ordered Hf$_{0.5}$Zr$_{0.5}$ (C2/m, No. 12) by PBE → average distance d$_{avg}$ from Hf to the 12 nearest atoms 3.188 Å, average distance d$_{avg}$ from Zr to the 12 nearest atoms 3.191 Å
HfZrAu3In3 (Fmm2) by PBE → average distance d$_{avg}$ from Hf to the 12 nearest atoms 3.063 Å
ordered Hf$_{0.75}$Zr$_{0.25}$Al$_{3}$ (Amm2, No. 38) by r²SCAN → average distance d$_{avg}$ from Hf to the 12 nearest atoms 2.884 Å